{"formula": "orthorhombic BaPbTiSnO6", "sg": "Pmmm", "xc": "PBEsol+U", "remark": "doubtful: the cell and its end members may not have kept one structure", "mixing energy relative to Ba2TiSnO6 and Pb2TiSnO6 in the P4/mmm structure [meV per atom]": 1.043}